Simulation summary

Compound, Symmetry, System, Theory, Remark, Electronic density of states near the Fermi level (within about 0.4 eV) [states/eV per atom]
Ta-V-Al compound TaVAl6, P4/mmm, -, M06-SX, -, 0.082
Ca-Hf-Pd compound Ca3HfPd4, P4/mmm, "Zr_Hf, 1 of 4 replaced", r²SCAN, doubtful, 0.482
Pt-Au compound PtAu3, Pmm2, "Pd_Au (site 1 of 3), 1 of 24 replaced", AM05, -, 0.470
Sr-Mg-Au-Ga compound SrMgAu2Ga2, C2/m, -, BEEF-vdW, -, 0.358
TiMo3S6Se2, Pm, -, rVV10, -, 0.363
Zr, Fm-3m, -, AM05, -, 1.497
Ca2Cr3O8 (calcium chromium oxide), C2/m, "neutral Vac_O (site 2 of 3), 26-atom host supercell", r²SCAN, "doubtful: the average over energy may be far from the value at the Fermi level itself, and can even change the other way", 0.287
Mo4Ge3Si5, P4mm, -, HSE, -, 0.071